Calculated properties

We ran PBEsol on the (10-10) surface of YPt2Al (space group P63/mmc) (11.2 Å film) and found that its γ_surf is 2.01 J/m^2.
We ran r2SCAN on MgSc2Se4 (space group P-42m) and found that its mean atomic volume is 29.3 A^3/atom.
When the (110) facet of tetragonal BaYIn2 (space group P4/mmm) (13.8-Å-thick slab) is calculated with r2SCAN+SOC, the workfunction is 3.12 eV.
When the (100) facet of orthorhombic La5CoAu2 (space group Pbam) (9.0-Å-thick slab) is calculated with vdW-DF-cx, the N(E) within ~0.2 eV of EF is 1.088 states/eV per atom.
When a neutral O vacancy in NpOS (space group P4/nmm) (24-atom cell) is calculated with PBEsol, the average outward movement of the atoms coordinating the defect site is 0.121 Å and the maximum atomic displacement in the host lattice is 0.162 Å.
When the (10-10) surface of Fe2Mo (space group P63/mmc) (4.0 Å film) is calculated with HSE06 (remark: doubtful: it includes the strain energy of another functional's geometry), the γ_surf is 2.34 J/m^2.
We ran MACE-MPA-0 (machine-learned potential) on tetragonal Cs2MgI4 (space group I4/mmm) and found that its arithmetic mean of the Voigt and Reuss shear moduli is 6.99 GPa, its E_VRH is 17.98 GPa, its C11 is 25.70 GPa, its C12 is 7.08 GPa, its C13 is 8.62 GPa and its C33 is 26.58 GPa.
When Cu2ZnSiSe2Te2 (space group Fmm2) is calculated with r2SCAN, the mean atomic volume is 23.8 A^3/atom.